| Crystal | Case | Theory | Remark | Result |
|---|---|---|---|---|
| α-cristobalite SiO2(101) with 4.9 single silanols per nm² | etch step (*O)3Sn(OH) + HCl(g) → (*O)3SnCl + H2O(g) (HCl replacing OH; Sn in place of the reacting Si atom), 1.63 nm² cell | r2SCAN+rVV10 | not checked against measurements | adsorption energy E_ads before reaction (negative = exothermic) -0.41 eV; relative energy of the separated products (separated reactants = 0) -0.51 eV; reaction energy ΔE_r (free reactants to adsorbed products, desorption excluded) -1.15 eV; E_des of the gaseous product 0.64 eV |
| a-InGaZnO4 surface at a coverage of 6.9 OH/nm² | band of the O-H stretch of OH bonded to two Zn (the lower in wavenumber of 2 such; one mode per cell), cell area 1.2 nm² | PBEsol | such values missed their lab check in r2SCAN+rVV10; one small patch, and a learned potential made the glass | wave number (harmonic) 3641 cm-1 |
| C2F6 adsorbed on bare Cu(111) | coverage 1.14 per nm², intact | rev-vdW-DF2 | the same calculation in r2SCAN+rVV10 missed its lab check | adsorption energy, negative when adsorption is favourable -0.18 eV |
| beta-Ga2O3 | arsenic incorporated on the oxygen sublattice, 4-fold Ga-coordinated O site, mean distance 2.01 Å, total magnetic moment 0 μB for q = +3 and 1 μB for q = +2, metastable configuration for q = +2 | r2SCAN | it has rearranged away from the named sites; one charge is never the lowest (negative U); the host also self-traps holes; such energies were too low in their lab check | vertical emission energy for radiative hole capture at charge state +2 0.77 eV |
| clean ruthenium (0001) surface | reaction Hf(OtBu)4 → Hf(OtBu)3* + OtBu* (Hf(OtBu)4 = tetrakis(tert-butoxo)hafnium) at a full inhibitor layer of butylphosphonic acid (bound by BuPO3H2 → PC4H10O3* + ½ H2; 5.7 per nm²), less one molecule per cell,, 1.57 nm² slab cell, gas phase at 10 Pa | transition-state theory on rev-vdW-DF2//r2SCAN+rVV10 | not checked against measurements; a surface atom is drawn up, over an unknown barrier; from a constrained structure, not a true saddle; the reference layer relaxed to a lower form; with estimated vibrations | log10 of the surface reaction rate constant relative to the adsorbed state, k in s⁻¹, T = 250 °C -66.5 |
| gas-phase dissociative electron attachment e⁻ + SnH3(tBu) → SnH2(tBu)⁻ + H | - | r2SCAN-D4//ωB97X-D3(BJ) | not checked against measurements | thermochemical threshold at 0 K 1.27 eV |
| amorphous Al2O3 with 7.2 OH per nm² | reaction O-[C4H12NSi]* + AlMe3 → O-AlMe2* + [C4H12NSi]Me (AlMe3 = trimethylaluminium) at a full inhibitor layer of bis(dimethylamino)dimethylsilane (bound by SiMe2(NMe2)2 + H* → SiC4H12N* + C2H7N; 1.8 per nm²), 1.11 nm² cell, gas at 10 Pa | transition-state theory on HSE06-D3(BJ)//r2SCAN+rVV10 | not checked against measurements; from a constrained structure, not a true saddle; one patch of a glass that a learned potential made; the slab has a lower form; with estimated vibrations | log10 of the net rate per site in s⁻¹ at 150 °C, ignoring competing reactions -10.9; log10 of the net rate per site in s⁻¹ at 250 °C, ignoring competing reactions -6.5; log10 of the net rate per site in s⁻¹ at 350 °C, ignoring competing reactions -5.3 |
| β-Si3N4(0001) slab carrying 6.0 OH and 6.0 NH surface groups per nm² | reaction O-H* + Ru(acac)3 → O-Ru(acac)2* + Hacac (Ru(acac)3 = tris(acetylacetonato)ruthenium), 1.50 nm² supercell | r2SCAN+rVV10 | not checked against measurements; the slab has a lower form | ΔE_r for forming the adsorbed products from the non-interacting reactants -0.86 eV; overall energy change of reaction from isolated reactants to isolated products 0.54 eV; ΔE_des (gaseous product) 1.40 eV |
| HF2⁻ attack on a GeCl(OH)2-OGeH3 cluster representing GeO2 with Ge–O bond rupture in aqueous medium | extra explicit waters: 3, etchant: 1 M, mechanism: associative | PBE0-D3(BJ)/SMD//B3LYP-D4 | this method missed its lab check | ΔG(separated reactants → reactant complex) at 25 °C 6.6 kJ/mol; relative Gibbs energy of TS1 (Ge-F formation, 25 °C, separated reactants taken as zero) 29.9 kJ/mol; relative Gibbs energy of intermediate 1 (adduct, 25 °C, separated reactants = 0) 0.8 kJ/mol; ΔG(separated reactants → TS2) at 25 °C (H transfer) 24.6 kJ/mol; ΔG of the second intermediate vs. separated reactants (adduct, 25 °C) 21.9 kJ/mol; G(TS3, Ge-O breaking) − ΣG(isolated reactants) at 25 °C 31.4 kJ/mol |
| polar o-phase (Pca21) ZrO2 (001) film with 2 layers of metal ions and vacuum on both sides | 27 Å² surface cell with 1 F⁻ attached to the positive face and F on 1 of the negative face's O sites, polar along [001], faces identified by polarization as cut | r2SCAN+rVV10 | not checked against measurements; the film left that phase as it relaxed, and what it became depends on the search | mean nearest-neighbor cation–anion distance in cation layer 1 from the polarization's positive face 2.040 angstrom; mean nearest-neighbor cation–anion distance in cation layer 2 from the polarization's positive face 2.096 angstrom |
| reaction ring-C6* → chain-C6* on Al/Co-terminated CoAl(110) | chain-C6: a chain of bare carbon atoms, ring-C6: a ring of bare carbon atoms | rev-vdW-DF2 | this method missed its lab check | E_a from the adsorbed reactant 0.76 eV |
| clean In0.5Ga0.5As(110) surface | surface Ga atom (bonded to 3 As; 0.8 Å below the surface's top heavy atom; one of 3 alike) | PBEsol ΔSCF on r2SCAN+rVV10 geometries | its lab check passed, but had no case like this; the alloy is an ordered stand-in; its calibration, in a metal, may not carry over | Ga 2p3/2 core ionization energy (vacuum-level reference, calibrated using one measured peak) 1121.81 eV |
| hydroxylated monoclinic HfO2(-111), with 2.3 terminal OH and 2.3 bridging OH per nm² | - | PBEsol ΔSCF on r2SCAN+rVV10 geometries | its lab check passed, but had no case like this; its calibration, in a metal, may not carry over | interior Hf 4f7/2 BE (depth ≈ 5 Å, vs. E_vac, one-point calibration to experiment) 20.97 eV |
| the gas-phase reaction TaH5 + NH3 → TaH4(NH2) + H2 | - | transition-state theory on CCSD(T)//ωB97M-V | not checked against measurements; the reactants first form a complex; the barrier from the reactants' complex may be much higher | log10 k_eff (s⁻¹) per molecule at 100 Pa co-reactant pressure and 200 °C 6.6; log10 k_eff (s⁻¹) per molecule at 100 Pa co-reactant pressure and 300 °C 5.9; log10 k_eff (s⁻¹) per molecule at 100 Pa co-reactant pressure and 400 °C 5.5 |
| Pt(111) with a terrace F density of 0.9 per nm² | etch step *PtF3 + *F → PtF4(g) (the Pt is an adatom, and takes F from the terrace), 1.07 nm² surface cell | transition-state theory on r2SCAN+rVV10 | not checked against measurements; its electronic state is in doubt; the products lie above the transition state | lg(k/s⁻¹) for passage over the barrier at 25 °C 2.3; lg(k/s⁻¹) for passage over the barrier at 250 °C 6.7; lg(k/s⁻¹) for passage over the barrier at 600 °C 9.0 |
| amorphous MoO3, OH coverage 4.1 nm⁻² (native MoOx model) | tetrakis(dimethylamido)hafnium adsorbed on a full inhibitor layer of ethanol (bound by EtOH + OH* → C2H5O* + H2O; 3.4 per nm²), 1.46 nm² supercell | optB88-vdW//r2SCAN+rVV10 | not checked against measurements; includes a rearrangement of the surface; its electronic state is in doubt; one patch of a glass that a learned potential made | adsorption energy of the intact molecule, negative when bound -1.87 eV |